Calculated properties

thortveitite-type Y2Si2O7, interstitial nitrogen atom by the study of a defect (r2SCAN, against HSE06's band edges) => ΔHf of the defect at EF = E_VBM + Eg/2 in its most favorable growth limit 4.93 eV, ΔEf of the interstitial (EF at mid-gap, μ of the pure element) 3.90 eV
Ni2CuIn(112) surface (space group I4/mmm), NM calculation by r²SCAN => workfunction 4.69 eV
BaMgO2 (space group Cmcm) by r²SCAN => bulk modulus K 94 GPa
double perovskite Sr2CuTeO6 by r2SCAN+U => net spin moment 0.00 μB per atom